DFT (r2SCAN) run on Al4 P3 Sb1 (space group Amm2) finished: calculated band gap = 0.66 eV
DFT (PBEsol) run on Al5 N6 Sc1 (space group C2/m), -2% axial strain in the [010] direction finished: volume per atom = 8.7 Å3/atom
DFT (PBEsol) run on Al2 As1 In2 P3 (space group Pm) finished: average electron effective mass = 0.32 m₀
DFT (r2SCAN) run on B1 Sc1 Zn3 (space group Pm3̄m) finished: E_form = 0.21 eV/atom
DFT (PBEsol) run on C2 Hf1 Si1 (space group P3m1) finished: C13 = 107.0 GPa, C33 = 344.8 GPa, C44 = 5.83 GPa, ν_VRH = 0.397
DFT (PBE) run on In1 N5 Sc3 Y1 (space group Cm), +3.6% axial strain in the [010] direction finished: direction-averaged hole mass mh (harmonic mean) = 0.544 m₀
rigid-ion Morse (force field) run on BaSrZr2O6 (space group Pmm2) (remark: doubtful) finished: G_VRH = 101.7 GPa, Hill-averaged Young's modulus = 257.0 GPa, ν_VRH = 0.263, polycrystalline longitudinal elastic wave velocity vl = 7.429 km s⁻¹, transverse acoustic velocity vT in polycrystalline form = 4.212 km s⁻¹, Debye temperature from elastic constants = 570.7 K
DFT (LDA) run on Ga1 Li3 (space group Fm3̄m) finished: N(E) within ~0.2 eV of EF = 0.382 states/eV per atom, average vF = 8.269 10⁵ m/s